Calculated properties

## tetragonal Ti$_{2}$CN (I4$_{1}$/amd), Fe diffusion by exchange with a vacancy, alloy with ordered site occupancy, diffusing atom at a Ti lattice site, forming a pair with a missing Ti atom
optB86b-vdW on r²SCAN geometries results
μ(Fe) at the transition state: 1.34 μ_B

## IrO2 (P42/mnm), Fe on Ir's site
PBEsol on r²SCAN geometries results
Fe site moment, m(Fe): 1.05 μ_B

## hexagonal vanadium nitride (P$\bar{6}$m2), Fe diffusion by exchange with a vacancy, on the V sublattice, in a pair with one V vacancy
PBEsol on r²SCAN geometries results
m_Fe, lowest-energy state: 1.86 μ_B